First-principles data

compound; space group; functional; 1/α at 30.4 nm (TDDFT) [nm]; 1/α at 58.4 nm (TDDFT) [nm]; reflectance at a wavelength of 30.4 nm from time-dependent density functional theory [%]; reflectance at a wavelength of 58.4 nm from time-dependent density functional theory [%]
hexagonal MnNiGa; P63/mmc, no. 194; r2SCAN meta-GGA; 21.8; 10.9; 0.45; 9.5
LiTh2S3; P-3m1, no. 164; r2SCAN meta-GGA; 32.7; 11.7; 0.81; 7.1
Ca3Ag2Sn3; Cmcm, no. 63; r2SCAN meta-GGA; 16.5; 43.4; 0.79; 0.30
CoRhS4; P21/c, no. 14; r2SCAN meta-GGA; 33.5; 7.6; 0.60; 29.4
LuMoO4; C2/c, no. 15; r2SCAN meta-GGA; 7.5; 8.8; 3.63; 6.3
GdCo3B2; P6/mmm, no. 191; r2SCAN meta-GGA; 16.1; 7.9; 1.98; 11.1
NdB; Cmcm, no. 63; r2SCAN meta-GGA; 30.3; 14.3; 1.33; 2.83
spinel magnesium thiochromite; -; r2SCAN meta-GGA; 140.8; 13.0; 0.14; 12.5
Sr3SiO5; P4/ncc; r2SCAN meta-GGA; 20.0; 8.8; 1.88; 6.1
orthorhombic perovskite calcium manganese oxide; -; r2SCAN meta-GGA; 11.8; 6.2; 2.67; 11.4
TiAuAl; P63/mmc, no. 194; r2SCAN meta-GGA; 10.3; 12.6; 1.42; 6.7
Ti2CN; P4/mmm, no. 123; r2SCAN meta-GGA; 11.7; 5.6; 1.18; 21.4